DFT results

r²SCAN gives an In atom (bonded to 5 O; 3.35 Å from the defect) at an O vacancy with one H 2.4 Å away (charge -1; as H on metal; the missing O was bonded to 1 In and 2 Zn; the metals nearest to the vacant site are Zn at 1.5 Å, Zn at 1.6 Å, In at 2.4 Å, Zn at 2.8 Å and Zn at 2.9 Å) in amorphous mixed oxide of indium, gallium and zinc in the atomic proportions 5:1:6 (remark: such values missed their lab check, which had only other elements; a learned potential made the glass; it may ionize in a larger cell; metals trap two of the electrons, and in HSE06 such forms are almost never as stable as charge +1) a quadrupole coupling C_Q of ¹¹⁵In of -95 MHz and a field-gradient asymmetry η of 0.17.

LAK on r2SCAN geometries gives an In atom (neighbours O at 2.11, 2.12, 2.21 and 2.22 Å; H at 1.79 Å; nearest metal In at 3.24 Å; 1.79 Å from the defect) at an O vacancy holding two H (charge +2; as one H on metal and a hydroxyl; the missing O was bonded to 4 In; nearest metals In at 1.9 Å, In at 2.4 Å, In at 2.5 Å, In at 2.9 Å and Zn at 3.5 Å) in amorphous In-Zn oxide (In:Zn = 2:1) (remark: such values missed their lab check, which had only other elements; a learned potential made the glass) a quadrupole coupling C_Q of ¹¹⁵In of 213 MHz and a field-gradient asymmetry η of 0.83.

r²SCAN predicts that hafnium diffusion via vacancies in hexagonal niobium nitride (NbN) [#187] (at a Nb lattice site with a paired Nb vacancy, rich limits bounded by the pure elements or by spontaneously forming vacancies, no competing compounds included) (remark: this method missed its lab check; diffusion in real samples may be far faster) has an activation energy of diffusion with equilibrium vacancies (Nb-rich) of 6.43 eV and an activation energy of diffusion with equilibrium vacancies (N-rich) of 3.78 eV.

r2SCAN+rVV10 predicts that P42/nmc tetragonal Hf0.5Zr0.5O2, Ba on 3.12% of cation sites, compensating O vacancies on 1.56% of O sites (polar-phase (001) in-plane lattice, ε∥ = +3%, this phase in its lowest-energy epitaxial orientation, single quasirandom Zr16Hf15BaO63 supercell) (remark: the tetragonal cell is distorted, and is tetragonal only on average) has a mean bond length of Ba of 2.643 Å.

rev-vdW-DF2 predicts that the band of the Al-Cl stretch of Cl bonded to Al (one mode per cell) at the reacting site after the step O-AlCl2* + H2O → O-AlCl(OH)* + HCl (earlier: AlCl3 monomer binds at O-H and loses Cl as HCl) on amorphous InGaZnO4 with 6.9 OH per nm² (1.2 nm² cell) (remark: such values missed their lab check in r2SCAN+rVV10; one small patch, and a learned potential made the glass; the product may have lower forms) has a harmonic wavenumber of 513 cm-1.

rev-vdW-DF2 predicts that the band of the umbrella of CH3 bonded to Ir (one mode per cell) at the reacting site after the step Pt(MeCp)Me3 → Pt(MeCp)Me2* + Me* on clean Ir(111) (computational cell 1.0 nm² in area) (remark: not checked against measurements; other bonds also changed, which the equation doesn't show; the product may have lower forms) has an infrared intensity (per cell, field normal to the surface) of 0.4 km/mol.

ωB97M-V without VV10//ωB97X-D3(BJ) predicts that gaseous Cr(C6H6) (name: (benzene)chromium) has a dipole moment of 4.25 D.

LAK on r2SCAN geometries gives an O atom (bonded to 3 Ga; 2.87 Å from the defect) at an O vacancy holding one H (charge +1; as H on metal; the missing O was bonded to 2 Ga and 2 Zn; nearest metals Zn at 1.9 Å, Ga at 1.9 Å, Zn at 2.4 Å, Ga at 2.4 Å and Zn at 3.4 Å) in amorphous Ga-Zn oxide (Ga:Zn = 2:1) (remark: such values missed their lab check; a learned potential made the glass) a quadrupole coupling C_Q of ¹⁷O of 5.66 MHz.

DD-r2SCAN predicts that magnesium incorporated on the germanium sublattice in hexagonal GeO2 (ground-state structure at each charge state q) (remark: not checked against measurements) has a transition level above valence band (-1/-2) of 4.21 eV, a pressure coefficient of the transition level's height above the valence band (-1/-2) of -23 meV/GPa and a pressure coefficient of the transition level's depth below the conduction band (-1/-2) of 70 meV/GPa.

LAK on r2SCAN geometries gives an O atom (bonded to 1 Ga and 2 Zn; to 1 In, 1 Ga and 2 Zn without the defect; 2.80 Å from the defect) at an O vacancy (charge 0; the missing O was bonded to 1 In and 2 Zn; nearest metals Zn at 1.9 Å, Zn at 2.0 Å, Ga at 2.7 Å, In at 2.7 Å and Zn at 3.5 Å) in amorphous mixed oxide of indium, gallium and zinc in the atomic proportions 1:1:2 (remark: such values missed their lab check; a learned potential made the glass) a quadrupole coupling C_Q of ¹⁷O of 3.60 MHz.

rev-vdW-DF2 gives SiH2I2* dissociating to SiHI2* + H* on Ni/Si-terminated NiSi(111) at 1.3 iPr-amd/nm² (1.54 nm² cell, iPr-amd: N,N'-diisopropylacetamidinate) (remark: this method missed its lab check on clean surfaces' barriers; any barrier to entering the layer is left out) an energy of the transition state relative to the gas-phase reactant of -0.51 eV.

ωB97M-V//ωB97X-D3(BJ) predicts that the gas-phase abstraction by Cl from Rh(N,N'-dimethylacetamidinate)(CO)2, giving Rh(CH3NC(CH2)NCH3)(CO)2 + HCl (Me-amd: N,N'-dimethylacetamidinate) (remark: this method missed its lab check on transition metals' reaction enthalpies) has a reaction enthalpy at 298 K of -26.8 kJ/mol, a Gibbs energy of reaction at 100 °C and 1 bar of -34.5 kJ/mol, a Gibbs energy of reaction at 200 °C and 1 bar of -37.2 kJ/mol, a Gibbs energy of reaction at 300 °C and 1 bar of -40.0 kJ/mol and a Gibbs energy of reaction at 400 °C and 1 bar of -43.0 kJ/mol.

PBEsol on r2SCAN geometries predicts that gallium diffusion via vacancies in orthorhombic rhodium silicide (RhSi) [#62] (replacing silicon, paired with a silicon vacancy, b the shortest and c the longest axis) (remark: not checked against measurements) has a solute-vacancy binding energy (positive if they attract) of 0.07 eV.

r²SCAN predicts that Si3Ge (P-4m2) with V on 2.08% of the Si sites (7.5×10²⁰ cm⁻³) (ordered alloy, periodic array of neutral dopants, site beside 2 Si and 2 Ge, at the undoped r2SCAN lattice, third-lowest competing form, moved to the site beside 4 Si, site symmetry -42m) (remark: not checked against measurements) has an energy relative to the preferred form with site symmetry mm2 of 0.21 eV, a mean nearest-neighbor distance of V of 2.434 Å, a displacement of V from the lattice site of 0.00 Å and a magnetic moment per dopant of 1.13 μB.

PBEsol (partly with r2SCAN force constants) + T-matrix and Boltzmann transport predicts that iridium incorporated on the gallium sublattice in gallium arsenide (GaAs) (uncharged defects, concentration 1×10^20 cm^-3) (remark: the same calculation in r2SCAN missed its lab check; rough, as its electronic state depends on the k-points; the force constants are rough; sensitive to a small gap between the defect's levels) has a mean phonon-defect scattering rate from the force-constant change alone (0.5 THz) of 0.74 ns⁻¹, a mean phonon-defect scattering rate from the force-constant change alone (1 THz) of 150 ns⁻¹, a mean phonon-defect scattering rate from the force-constant change alone (1.5 THz) of 75 ns⁻¹, a mean phonon-defect scattering rate from the force-constant change alone (2 THz) of 60 ns⁻¹, a mean phonon-defect scattering rate from the force-constant change alone (3 THz) of 64 ns⁻¹ and a mean phonon-defect scattering rate from the force-constant change alone (4 THz) of 11 ns⁻¹.

optB88-vdW//rev-vdW-DF2 gives the reaction Si2H6* → 2 SiH3* on Si-terminated tetragonal MoSi2(112) precovered with 4.0 N(CH3)2 per nm² (slab area 1.24 × 10⁻¹⁴ cm² per cell) (remark: the same calculation in rev-vdW-DF2 missed its lab check on clean surfaces' barriers; an adsorbed state may be short-lived; the barrier may be too high, as the path starts above the reactants' lowest state) a reverse activation barrier from the separately adsorbed products of 1.89 eV.

HSE06 predicts that a pair made of titanium incorporated on the silicon sublattice and a silicon-on-carbon antisite defect in 4H-SiC [#186] (4H polytype, charge +1, spin 1/2, on the quasi-cubic site of C and the quasi-cubic site of Si, about C3v symmetry, nucleus: Si with 3 Si at 2.19 to 2.20 Å and 1 Ti at 2.49 Å, part of the defect and with the most spin) has a net spin on the atom (in its Voronoi cell) of 0.361 electrons, a net s spin on the atom (in its PAW sphere) of 0.017 electrons, a net p spin on the atom (in its PAW sphere) of 0.159 electrons and a net d spin on the atom (in its PAW sphere) of 0.002 electrons.

r2SCAN+rVV10 gives wurtzite-structure ZnO with 25% of its cation sites occupied by Be (Zn36Be12O48 SQS (one configuration), (0001) film strained biaxially by +3%, homogeneous +P to -P or reverse switching through the layered hexagonal structure) a volume per cation site (at the transition state) of 20.61 Å³, a c/a ratio (at the transition state) of 1.478 and a calculated band gap (at the transition state) of 2.2 eV.

HISS gives C on O's site in hexagonal La2O3 [P-3m1] (net spin 1 μB at charge +5 and 0 μB at charge +4, in a metastable form at charge +4) (remark: one charge is never the lowest (negative U); an unsure charge correction) a mass-weighted displacement ΔQ between the charge states (+5/+4) of 2.82 amu^½ Å and a largest displacement of an atom between the charge states (+5/+4) of 0.24 Å.

r²SCAN gives potassium incorporated on the barium sublattice in rhombohedral BaTiO3 [#160] a distance from the K atom to its nearest neighbour, O (charge +1) of 2.53 Å and a displacement of the K atom from the lattice site (charge +1) of 0.13 Å.

RPBE predicts that S at the (10-13)[1-210] symmetric tilt grain boundary in hcp Ru (one solute atom per 0.67 nm²) (remark: only its sign in r2SCAN was checked against measurements) has a Rice-Wang change in the work of separation per solute atom (negative if embrittling) (solute left where the cleavage finds it) of -2.49 eV.

HSE06 predicts that a Ga vacancy with added H near the interface of Al2SiO5 on GaN(0001) (3.5 Å into the GaN from interface 1, the Ga face, (0001), of GaN against Al2SiO5) (remark: one site in one model; a broken-symmetry spin state) has a net spin moment (charge state +1) of 1 μB, a length of the H atom's shortest bond, to N (charge state +1) of 1.019 Å, an intrinsic atomic orbital (IAO) charge of the H atom (charge state +1) of 0.29 e and a largest Hirshfeld spin of one atom, on N (charge state +1) of 0.78 μB.

RPBE gives bulk diffusion of N in W (remark: the same calculation in r2SCAN missed its lab check) an energy of the substitutional N above the most stable state of N there of 0.73 eV and an energy of the interstitial N above the most stable state of N there of 0.00 eV.

HSE06 on r2SCAN geometries gives a Ga atom (bonded to 4 O at 1.82 to 1.86 Å) in amorphous In-Ga-Zn oxide (In:Ga:Zn = 1:3:2) (defect-free, quenched sample 6) (remark: such values missed their lab check; a learned potential made the glass) a quadrupole coupling C_Q of ⁷¹Ga of 23.7 MHz.

HSE06 gives phosphorus incorporated on the aluminum sublattice in cubic ordered Ga0.875Al0.125As [#216] (alloy with an ordered atomic arrangement) a zero phonon line (electron capture at charge +2) of 0.75 eV, a relaxation energy (electron capture at charge +2) of 0.20 eV, a mean phonon energy (electron capture at charge +2) of 23 meV, a lower bound on the Huang Rhys factor (electron capture at charge +2) of 8.6, a classical barrier to nonradiative capture (electron capture at charge +2) of 0.37 eV and an emission peak if radiative (electron capture at charge +2) of 0.54 eV.

ωB97M-V/SMD//B3LYP-D4 gives the SiH2(GeH3)-GeH3 + H2O2 reaction in water (Si–Ge bond oxidation, cluster model of SiGe) (oxidation in a single elementary step, 1 molar etchant, 4 more waters included explicitly) (remark: this method missed its lab check; ωB97M-V's barriers for Ge and SiGe are far above those from measured etch rates) a gas-phase electronic part of the Gibbs energy barrier at 25 °C of 90.7 kJ/mol, a continuum solvation part of the Gibbs energy barrier at 25 °C of -9.9 kJ/mol, a zero-point part of the Gibbs energy barrier at 25 °C of -4.0 kJ/mol, a thermal enthalpy part of the Gibbs energy barrier at 25 °C of 0.4 kJ/mol and an entropic (-TΔS) part of the Gibbs energy barrier at 25 °C of 51.8 kJ/mol.

LAK on r2SCAN geometries gives oxygen-doped AlP (F-43m) with a dopant concentration of 3.8×10²⁰ atoms/cm³ (1.56% of the phosphorus replaced) (neutral dopants in a periodic supercell, lattice constants fixed at the undoped r2SCAN values, 3m site symmetry, without SOC) (remark: not checked against measurements) a shift on doping of the lowest level into which the conduction band edge splits (minority spin) of -0.202 eV, a spectral weight of the lowest level into which the conduction band edge splits (minority spin) of 18 %, a shift on doping of the second-lowest level into which the conduction band edge splits (minority spin) of 0.023 eV, a spectral weight of the second-lowest level into which the conduction band edge splits (minority spin) of 66 %, a shift on doping of the third-lowest level into which the conduction band edge splits (minority spin) of 0.272 eV and a spectral weight of the third-lowest level into which the conduction band edge splits (minority spin) of 15 %.

rev-vdW-DF2 gives hydrogen in-diffusion at the N-terminated ε-TaN(10-11) surface (most weakly bound atom of a 9.5 atoms/nm² H adlayer (8 per cell), the rest remaining adsorbed, from its most stable subsurface site within 2.15 Å of the surface to its most stable site at a depth of 2.15–4.3 Å) (remark: not checked against measurements; not the effective barrier, as the route passes a lower minimum that would trap the atom) an energy of the saddle point relative to the starting site (without zero-point energy) of 2.16 eV.

LAK + Landauer transport gives Co substituting for Al at the Σ5 (310)[001] symmetric tilt grain boundary in θ-CuAl2 (with 1.1 solute atoms per square nanometre) (remark: the same calculation in r2SCAN missed its lab check on pure metals' clean boundaries; may include another fault beside the boundary; may not be converged) a specific resistance added to the clean boundary's of 0.132 fΩ m², a specific resistance of 0.656 fΩ m², a mean electron reflection probability of 37.4 % and a Landauer conductance per area of 0.5697 ×10¹⁵ S/m².

HISS gives substitutional F at the O site in a-InGaZnO with In:Ga:Zn = 1:4:1 (at the oxygen position bound to gallium at 1.82, 2.03 and 2.18 Å and to indium at 2.34 Å before defect formation) (remark: a learned potential made the glass; not checked against measurements; one site in one model) a reaction energy of filling the O vacancy (negative if favourable) (from ½F2, charge 0 when empty and +1 when filled, Fermi level at the conduction band minimum) of -4.18 eV and a reaction energy of filling the O vacancy (negative if favourable) (from ½F2, charge +2 when empty and +1 when filled, Fermi level at the conduction band minimum) of -5.51 eV.

HSE06 predicts that a pair made of tungsten incorporated on the hafnium sublattice and lanthanum incorporated on the hafnium sublattice in baddeleyite-type HfO2 (charge -1, spin 1, about C1 symmetry, nucleus: Hf with 7 O at 2.05 to 2.26 Å, 3.4 Å from the atom with the most spin) has a net spin on the atom (in its Voronoi cell) of 0.004 electrons and a net d spin on the atom (in its PAW sphere) of 0.003 electrons.

ωB97M-V/C-PCM//B3LYP-D4 predicts that the aqueous Ga(OH)2(H2O)-NHGa(OH)2(H2O) + HF2⁻ reaction (Ga–N cleavage, GaN cluster model) (3 additional explicit water molecules, 1 M etchant, pathway in which the metal first binds the incoming group) (remark: this method missed its lab check; includes the metal's uptake of water; the metal may hold too few waters; forms with a further bridge, which can be much lower, were left out) has a Gibbs energy of the product complex relative to the separated reactants (25 °C) of -61.7 kJ/mol.